Computed values

Crystal  Case  Functional  Remark  Segregation energy from the same sort of site in bulk CoSi2 (negative if bound) (most stable site) [eV]
S_Co substitutional defect at the Σ5 (310)/[001] symmetric tilt GB in fluorite CoSi2  1.12 solute atoms/nm²  r2SCAN  not checked against measurements; a lower structure may exist; a lower, rearranged form isn't counted  -0.38